ScGaN2 (Imma) by DFT-PBE (remark: doubtful: it includes the strain energy of another functional's geometry) → total-energy difference E − E(ordered P4/mmm) -26.06 meV per atom